amorphous InGaZnO4 with a low mass density of 4.75 g cm⁻³, metal with a share of the trapped electrons at interstitial H (charge -1; with two electrons trapped on metals) by r²SCAN ΔSCF (remark: not checked against measurements; a learned potential made the glass; most sites may ionize in a larger cell; some sites include a lasting rearrangement of the glass; most sites are probably less stable than at charge +1) → scatter (1σ) of the core-level Zn 2p binding-energy shift (over 7 sites where that is Zn) 0.24 eV